Simulation summary

compound  space group  functional  modulus of elasticity in shear [GPa]  elastic modulus (E) [GPa]
BiGaO₃  P6₃/mmc, No. 194  r2SCAN meta-GGA  50  135